Simulation summary

hexagonal GaN, point defect Zn_Ga, charge 0, spin 1/2, about Cs symmetry, nucleus: Ga with 4 N at 1.93 to 1.95 Å, 1.94 Å from the atom with the most spin, mean of 2 alike | PBEsol on HSE06 geometries | quadrupole coupling eQVzz/h of ⁶⁹Ga: 6.75 MHz | net spin on the atom (in its Voronoi cell): 0.000 electrons